1. VNbO4 (space group Cmmm): DFT-PBEsol longest distance from O to its first shell of neighbours 2.004 Å
2. BaSrTa2O6 (space group Amm2), +1.6% uniaxial strain along [100]: DFT-PBE longest distance from O to its first shell of neighbours 2.112 Å, mean transverse strain -0.494 %
3. Li5TaO5 (space group C2/m), +1.5% uniaxial strain along [100]: DFT-PBE longest distance from O to its first shell of neighbours 2.159 Å, mean transverse strain -0.246 %
4. BaPbO2 (space group Pma2): rev-vdW-DF2 longest distance from O to its first shell of neighbours 2.246 Å
5. HfZrSi2O8 (space group Amm2), at 1.5 GPa: PBE+D3(BJ) longest distance from O to its first shell of neighbours 2.560 Å, change in volume -3.070 %
6. SnGeSi2O8 (space group P1): DFT-PBEsol longest distance from O to its first shell of neighbours 1.965 Å
7. ScTaO4 (space group Cmc21): DFT-PBE longest distance from O to its first shell of neighbours 2.228 Å
8. CaBaHfZrO6 (space group Pm), +3% uniaxial strain along [100]: DFT-r2SCAN longest distance from O to its first shell of neighbours 2.278 Å, mean transverse strain -0.605 %
9. GeSi3O8 (space group C2/m), at 4 GPa: DFT-PBEsol longest distance from O to its first shell of neighbours 1.884 Å, change in volume -1.406 %
10. Cd3TeO6 (space group P21/c), +2% biaxial strain in the (001) plane: DFT-PBEsol longest distance from O to its first shell of neighbours 1.965 Å, strain normal to the (001) plane -2.325 %
11. RuNbO4 (space group Cmmm), +0.8% biaxial strain in the (100) plane: DFT-PBE longest distance from O to its first shell of neighbours 2.069 Å, strain normal to the (100) plane -0.444 %
12. LiMnO2 (space group Pmmn), +1% biaxial strain in the (010) plane: DFT-r2SCAN longest distance from O to its first shell of neighbours 2.266 Å, strain normal to the (010) plane -0.992 %
13. Cd2MnO4 (space group Fmmm), at 7.5 GPa: DFT-PBEsol longest distance from O to its first shell of neighbours 2.147 Å, change in volume -3.794 %
14. TiSi2O6 (space group C2), -1% biaxial strain in the (001) plane: DFT-PBE longest distance from O to its first shell of neighbours 1.813 Å, strain normal to the (001) plane 0.202 %
15. WVO4 (space group Cmmm), +1% uniaxial strain along [010]: DFT-PBE longest distance from O to its first shell of neighbours 2.029 Å, mean transverse strain -0.167 %
16. GeSiO4 (space group Cmmm), -1% biaxial strain in the (001) plane: DFT-PBEsol longest distance from O to its first shell of neighbours 1.904 Å, strain normal to the (001) plane 0.611 %
17. TaSbO5 (space group Amm2): DFT-PBEsol longest distance from O to its first shell of neighbours 2.202 Å
18. SnO (space group Cmc21): rev-vdW-DF2 longest distance from O to its first shell of neighbours 2.428 Å
19. SnWO5 (space group Pm), -0.8% biaxial strain in the (001) plane: DFT-PBEsol longest distance from O to its first shell of neighbours 2.171 Å, strain normal to the (001) plane 0.266 %
20. PbPdO2 (space group Imma), +0.75% uniaxial strain along [001]: DFT-PBE longest distance from O to its first shell of neighbours 2.061 Å, mean transverse strain -0.240 %
21. CrVO4 (space group Cmmm), -3% uniaxial strain along [001]: DFT-PBE longest distance from O to its first shell of neighbours 1.955 Å, mean transverse strain 0.918 %
22. ZrHf3O8 (space group C222): DFT-PBEsol longest distance from O to its first shell of neighbours 2.142 Å
23. BaPbO3 (space group Imma), -1% uniaxial strain along [100]: DFT-r2SCAN longest distance from O to its first shell of neighbours 2.180 Å, mean transverse strain 0.252 %
24. SrCaCo2O5 (space group Pmmm), -0.8% biaxial strain in the (001) plane: DFT-PBEsol longest distance from O to its first shell of neighbours 1.996 Å, strain normal to the (001) plane 0.538 %
25. MgZnCd2O4 (space group Cmc21), -2.4% biaxial strain in the (010) plane: DFT-r2SCAN longest distance from O to its first shell of neighbours 2.237 Å, strain normal to the (010) plane 2.935 %
26. Na2CaSnO4 (space group C2/m), +1.6% biaxial strain in the (010) plane: DFT-PBEsol longest distance from O to its first shell of neighbours 2.721 Å, strain normal to the (010) plane -0.594 %
27. W2O3S3 (space group Cmm2), at 4 GPa: rev-vdW-DF2 longest distance from O to its first shell of neighbours 1.886 Å, change in volume -15.27 %
28. NdOCl (space group Cmme), -2% uniaxial strain along [100]: DFT-PBE longest distance from O to its first shell of neighbours 2.330 Å, mean transverse strain 0.780 %
29. Zr4O7Te (space group Pmm2), -2.4% uniaxial strain along [010]: DFT-PBEsol longest distance from O to its first shell of neighbours 2.261 Å, mean transverse strain 0.576 %
30. MgZn3O4 (space group Amm2): DFT-PBE longest distance from O to its first shell of neighbours 2.049 Å
31. TiSiO4 (space group P2), -3% uniaxial strain along [001]: DFT-PBEsol longest distance from O to its first shell of neighbours 1.813 Å, mean transverse strain 0.162 %
32. orthorhombic perovskite LaInO3, -0.75% uniaxial strain along [010]: DFT-PBE longest distance from O to its first shell of neighbours 2.498 Å, mean transverse strain 0.233 %